First-principles data

Crystal, Symmetry, Method, Result
V₁₂PtGa₃, "Pmmm, no. 47", r2SCAN, V 3d orbital occupancy per atom 4.0; centre of gravity of the occupied V 3d states with respect to the Fermi energy -1.56 eV; Pt 5d orbital occupancy per atom 8.7; centre of gravity of the occupied Pt 5d states with respect to the Fermi energy -4.92 eV; Ga 4s orbital occupancy per atom 1.2; centre of gravity of the occupied Ga 4s states with respect to the Fermi energy -7.33 eV
Pd₈AuP₂, "C2/m, no. 12", r2SCAN, Pd 4d orbital occupancy per atom 9.2; centre of gravity of the occupied Pd 4d states with respect to the Fermi energy -2.94 eV; Au 5d orbital occupancy per atom 9.7; centre of gravity of the occupied Au 5d states with respect to the Fermi energy -3.86 eV; P 3p orbital occupancy per atom 3.4; centre of gravity of the occupied P 3p states with respect to the Fermi energy -5.63 eV
CaRh₄Ge₂, "P4₂/mnm, no. 136", r2SCAN, Rh 4d orbital occupancy per atom 8.4; centre of gravity of the occupied Rh 4d states with respect to the Fermi energy -2.64 eV; Ge 4s orbital occupancy per atom 1.4; centre of gravity of the occupied Ge 4s states with respect to the Fermi energy -9.40 eV; Ge 4p orbital occupancy per atom 2.9; centre of gravity of the occupied Ge 4p states with respect to the Fermi energy -3.64 eV
Ag2Te, Pmmn, r2SCAN, Ag 4d orbital occupancy per atom 9.9; centre of gravity of the occupied Ag 4d states with respect to the Fermi energy -4.67 eV; Te 5s orbital occupancy per atom 1.9; centre of gravity of the occupied Te 5s states with respect to the Fermi energy -11.90 eV; Te 5p orbital occupancy per atom 4.8; centre of gravity of the occupied Te 5p states with respect to the Fermi energy -3.34 eV
Ca₂YMgSe₄, "P2/m, no. 10", r2SCAN, Y 4d orbital occupancy per atom 2.1; Se 4p orbital occupancy per atom 5.2; centre of gravity of the occupied Se 4p states with respect to the Fermi energy -4.82 eV
Ba₆Sn₂Ge, "P-62m, no. 189", r2SCAN, Ba 5p orbital occupancy per atom 6.0; centre of gravity of the occupied Ba 5p states with respect to the Fermi energy -14.45 eV; Sn 5s orbital occupancy per atom 1.7; centre of gravity of the occupied Sn 5s states with respect to the Fermi energy -6.43 eV; Sn 5p orbital occupancy per atom 4.4; centre of gravity of the occupied Sn 5p states with respect to the Fermi energy -1.06 eV
KNa₅Te₃, "Cmcm, no. 63", r2SCAN+rVV10, K 3p orbital occupancy per atom 6.0; occupied K 3p band center relative to the valence band maximum -13.56 eV; Te 5s orbital occupancy per atom 1.8; occupied Te 5s band center relative to the valence band maximum -9.24 eV; Te 5p orbital occupancy per atom 5.3; occupied Te 5p band center relative to the valence band maximum -0.75 eV
TiPt₂Cu, "I4/mmm, no. 139", r2SCAN, Ti 3d orbital occupancy per atom 2.8; centre of gravity of the occupied Ti 3d states with respect to the Fermi energy -2.79 eV; Pt 5d orbital occupancy per atom 9.0; centre of gravity of the occupied Pt 5d states with respect to the Fermi energy -3.98 eV; Cu 3d orbital occupancy per atom 9.7; centre of gravity of the occupied Cu 3d states with respect to the Fermi energy -2.91 eV
PbFCl-type LaSeF, "P4/nmm, no. 129", r2SCAN, F 2p orbital occupancy per atom 5.5; occupied F 2p band center relative to the valence band maximum -5.65 eV
Tm₄O₄(BO₃)Cl, "P2₁/c, no. 14", r2SCAN, Cl 3p orbital occupancy per atom 5.5; occupied Cl 3p band center relative to the valence band maximum -1.92 eV
AgPbAsTe₃, "P2₁/m, no. 11", r2SCAN+rVV10, Te 5p orbital occupancy per atom 4.3; occupied Te 5p band center relative to the valence band maximum -2.40 eV
Cu₂Sb₃, "R-3c, no. 167", r2SCAN, Cu 3d orbital occupancy per atom 9.7; centre of gravity of the occupied Cu 3d states with respect to the Fermi energy -3.75 eV; Sb 5s orbital occupancy per atom 1.8; centre of gravity of the occupied Sb 5s states with respect to the Fermi energy -9.29 eV; Sb 5p orbital occupancy per atom 3.4; centre of gravity of the occupied Sb 5p states with respect to the Fermi energy -3.32 eV
MnNi₄Sn, "C2/m, no. 12", r2SCAN, Sn 5p orbital occupancy per atom 3.1; centre of gravity of the occupied Sn 5p states with respect to the Fermi energy -4.38 eV
La₂Ir₃Ga, "R-3m, no. 166", r2SCAN, La 5d orbital occupancy per atom 2.2; centre of gravity of the occupied La 5d states with respect to the Fermi energy -3.03 eV; La 4f orbital occupancy per atom 0.3; centre of gravity of the occupied La 4f states with respect to the Fermi energy -2.11 eV; Ir 5d orbital occupancy per atom 8.0; centre of gravity of the occupied Ir 5d states with respect to the Fermi energy -2.61 eV
La2Pt9Al, Cmmm, r2SCAN, La 5d orbital occupancy per atom 2.0; centre of gravity of the occupied La 5d states with respect to the Fermi energy -3.33 eV; La 4f orbital occupancy per atom 0.2; centre of gravity of the occupied La 4f states with respect to the Fermi energy -2.27 eV; Pt 5d orbital occupancy per atom 9.0; centre of gravity of the occupied Pt 5d states with respect to the Fermi energy -3.31 eV
Pd₂BiAs, "R-3m, no. 166", r2SCAN, Pd 4d orbital occupancy per atom 9.2; centre of gravity of the occupied Pd 4d states with respect to the Fermi energy -3.35 eV; Bi 6s orbital occupancy per atom 1.9; centre of gravity of the occupied Bi 6s states with respect to the Fermi energy -10.82 eV; Bi 6p orbital occupancy per atom 2.9; centre of gravity of the occupied Bi 6p states with respect to the Fermi energy -3.08 eV
ZnNiOS, P63mc, r2SCAN, S 3p orbital occupancy per atom 5.1; occupied S 3p band center relative to the valence band maximum -3.32 eV
NaRa3PdO6, R-3c, r2SCAN, Pd 4d orbital occupancy per atom 7.8; centre of gravity of the occupied Pd 4d states with respect to the Fermi energy -3.95 eV; O 2p orbital occupancy per atom 5.2; centre of gravity of the occupied O 2p states with respect to the Fermi energy -1.65 eV
Co(AsF₆)₂, "P-1, no. 2", r2SCAN+U+rVV10, Co 3d orbital occupancy per atom 7.1; occupied Co 3d band center relative to the valence band maximum -1.98 eV; As 4s orbital occupancy per atom 0.6; occupied As 4s band center relative to the valence band maximum -10.03 eV; As 4p orbital occupancy per atom 0.9; occupied As 4p band center relative to the valence band maximum -6.16 eV
CaBi3, Cmcm, r2SCAN+rVV10, Bi 6s orbital occupancy per atom 1.9; centre of gravity of the occupied Bi 6s states with respect to the Fermi energy -10.91 eV; Bi 6p orbital occupancy per atom 3.5; centre of gravity of the occupied Bi 6p states with respect to the Fermi energy -2.62 eV
BaZrSi₂O₇, "P2₁/c, no. 14", r2SCAN, O 2p orbital occupancy per atom 5.1; occupied O 2p band center relative to the valence band maximum -2.24 eV
Ca2PtGa3, Cm, r2SCAN, Pt 5d orbital occupancy per atom 9.2; centre of gravity of the occupied Pt 5d states with respect to the Fermi energy -3.31 eV; Ga 4s orbital occupancy per atom 1.3; centre of gravity of the occupied Ga 4s states with respect to the Fermi energy -6.41 eV; Ga 4p orbital occupancy per atom 2.5; centre of gravity of the occupied Ga 4p states with respect to the Fermi energy -2.72 eV
Cd2MnSbO6, C2/m, r2SCAN+U, Cd 4d orbital occupancy per atom 9.9; occupied Cd 4d band center relative to the valence band maximum -6.69 eV; Mn 3d orbital occupancy per atom 4.9; occupied Mn 3d band center relative to the valence band maximum -3.36 eV; Sb 5s orbital occupancy per atom 0.7; occupied Sb 5s band center relative to the valence band maximum -8.34 eV
Hf2IrGe, P21/m, r2SCAN, Hf 5d orbital occupancy per atom 2.9; centre of gravity of the occupied Hf 5d states with respect to the Fermi energy -2.73 eV; Ir 5d orbital occupancy per atom 7.9; centre of gravity of the occupied Ir 5d states with respect to the Fermi energy -3.49 eV; Ge 4s orbital occupancy per atom 1.4; centre of gravity of the occupied Ge 4s states with respect to the Fermi energy -9.32 eV
Li₄CuWO₆, "C2, no. 5", r2SCAN+U, Cu 3d orbital occupancy per atom 9.2; occupied Cu 3d band center relative to the valence band maximum -3.65 eV; W 5d orbital occupancy per atom 3.0; occupied W 5d band center relative to the valence band maximum -5.12 eV; O 2p orbital occupancy per atom 5.1; occupied O 2p band center relative to the valence band maximum -3.03 eV
Tl₆TeI₂Cl₂, "C2/m, no. 12", r2SCAN+rVV10, Tl 6s orbital occupancy per atom 1.9; occupied Tl 6s band center relative to the valence band maximum -4.60 eV; Tl 6p orbital occupancy per atom 1.0; Te 5s orbital occupancy per atom 1.7; occupied Te 5s band center relative to the valence band maximum -9.99 eV; Te 5p orbital occupancy per atom 4.4
Y2ScHfP4, P2/m, r2SCAN, Y 4d orbital occupancy per atom 2.1; Sc 3d orbital occupancy per atom 1.8; Hf 5d orbital occupancy per atom 2.9; P 3p orbital occupancy per atom 4.0; centre of gravity of the occupied P 3p states with respect to the Fermi energy -3.29 eV
Ti₂Nb₄Zn₃C₃, "C2/c, no. 15", r2SCAN, Ti 3d orbital occupancy per atom 2.9; centre of gravity of the occupied Ti 3d states with respect to the Fermi energy -2.18 eV; Nb 4d orbital occupancy per atom 4.2; centre of gravity of the occupied Nb 4d states with respect to the Fermi energy -2.76 eV; Zn 3d orbital occupancy per atom 9.9; centre of gravity of the occupied Zn 3d states with respect to the Fermi energy -6.81 eV
Cu6MnWSe8, P-4m2, r2SCAN, Cu 3d orbital occupancy per atom 9.7; centre of gravity of the occupied Cu 3d states with respect to the Fermi energy -2.89 eV; Mn 3d orbital occupancy per atom 5.5; centre of gravity of the occupied Mn 3d states with respect to the Fermi energy -2.91 eV; W 5d orbital occupancy per atom 5.0; centre of gravity of the occupied W 5d states with respect to the Fermi energy -4.34 eV
CuAl2O4, Fd-3m, r2SCAN, Cu 3d orbital occupancy per atom 9.2; centre of gravity of the occupied Cu 3d states with respect to the Fermi energy -2.30 eV; Al 3p orbital occupancy per atom 0.7; centre of gravity of the occupied Al 3p states with respect to the Fermi energy -4.92 eV; O 2p orbital occupancy per atom 5.2; centre of gravity of the occupied O 2p states with respect to the Fermi energy -4.02 eV
Rh₆Sn₃B₂Bi₂, "P-62m, no. 189", r2SCAN, B 2p orbital occupancy per atom 2.3; centre of gravity of the occupied B 2p states with respect to the Fermi energy -4.90 eV; Bi 6s orbital occupancy per atom 1.8; centre of gravity of the occupied Bi 6s states with respect to the Fermi energy -11.27 eV; Bi 6p orbital occupancy per atom 3.0; centre of gravity of the occupied Bi 6p states with respect to the Fermi energy -3.69 eV
AgGaAl₅, "P4/mmm, no. 123", r2SCAN, Ag 4d orbital occupancy per atom 9.7; centre of gravity of the occupied Ag 4d states with respect to the Fermi energy -6.09 eV; Ga 4s orbital occupancy per atom 1.2; centre of gravity of the occupied Ga 4s states with respect to the Fermi energy -5.81 eV; Ga 4p orbital occupancy per atom 2.1; centre of gravity of the occupied Ga 4p states with respect to the Fermi energy -4.46 eV